Simulation summary

SrMn2Si2 (Fmmm) was studied in DFT (r2SCAN), where its V/N equals 20 Å³/atom.